Simulation summary

At the r2SCAN+U level, Co2V4O13 (C2/m) shows a calculated band gap of 2.00 eV.